- an O vacancy in amorphous Ga2O3, 180-atom sample no. 3: HSE06 + transition-state theory with r2SCAN prefactors (remark: a learned potential made the glass; not checked against measurements) log₁₀(D / cm² s⁻¹) in charge state +2 at 100 °C -23.4, log₁₀(D / cm² s⁻¹) in charge state +2 at 200 °C -18.9, log₁₀(D / cm² s⁻¹) in charge state +2 at 300 °C -16.0, log₁₀(D / cm² s⁻¹) in charge state +2 at 400 °C -13.9
- indium phosphide, zirconium at the indium position: r2SCAN+rVV10 with HSE06 band edges + a polaron self-interaction correction (remark: less sure for a partly filled d or f shell; this method missed its lab check) (+1/0) thermodynamic transition level above the valence band edge 1.36 eV, (+1/0) thermodynamic transition level below the conduction band edge 0.05 eV